Simulation summary

[HSE06] tetragonal CdMnSi in P4/nmm (remark: not the ground state): lowest optical phonon frequency at Γ (imaginary shown as negative) = 60.75 cm-1
[PET-OMAD-S+D3(BJ) (machine-learned potential)] C12H14Ru in P212121, at 3 GPa: lowest optical phonon frequency at Γ (imaginary shown as negative) = 51.56 cm-1
[PBEsol] trigonal Cd4S2SeTe in P3m1: lowest optical phonon frequency at Γ (imaginary shown as negative) = 24.74 cm-1
[MACE-MPA-0 (machine-learned potential)] trigonal Cs6OSe2 in P-3m1: lowest optical phonon frequency at Γ (imaginary shown as negative) = -32.51 cm-1
[rVV10] triclinic C18H12Br4 in P-1, under 8 GPa: lowest optical phonon frequency at Γ (imaginary shown as negative) = 64.90 cm-1
[MACE-MPA-0 (machine-learned potential)] tetragonal Ru2RhNiAl4 in P4mm: lowest optical phonon frequency at Γ (imaginary shown as negative) = 91.39 cm-1
[LDA] orthorhombic Co4PdFe in Pmm2: lowest optical phonon frequency at Γ (imaginary shown as negative) = 93.75 cm-1
[MACE-MPA-0 (machine-learned potential)] hexagonal Cr4GeC2As in P-6m2: lowest optical phonon frequency at Γ (imaginary shown as negative) = 56.25 cm-1
[EAM (force field)] cubic Mg2Cu in Fm-3m, lattice fixed to that of Mg2Ni: lowest optical phonon frequency at Γ (imaginary shown as negative) = 217.4 cm-1
[MACE-MPA-0 (machine-learned potential)] Zr8Ni in I4/mmm: lowest optical phonon frequency at Γ (imaginary shown as negative) = -33.70 cm-1
[EAM (force field)] monoclinic FePd2Ni6 in C2/m: lowest optical phonon frequency at Γ (imaginary shown as negative) = 121.4 cm-1
[PET-OMat-S (machine-learned potential)] cubic YbCu2 in Fd-3m: lowest optical phonon frequency at Γ (imaginary shown as negative) = 95.31 cm-1
[MACE-MPA-0 (machine-learned potential)] PtNi6Cu in P4/mmm: lowest optical phonon frequency at Γ (imaginary shown as negative) = 114.8 cm-1
[Stillinger-Weber (force field)] trigonal Hg2Zn4S3Se3 in P3m1: lowest optical phonon frequency at Γ (imaginary shown as negative) = 32.27 cm-1
[PET-OMat-S (machine-learned potential)] orthorhombic Mo2RhCo5 in Amm2: lowest optical phonon frequency at Γ (imaginary shown as negative) = 118.9 cm-1
[optB88-vdW] rhombohedral RbNCO in R3m: lowest optical phonon frequency at Γ (imaginary shown as negative) = 134.7 cm-1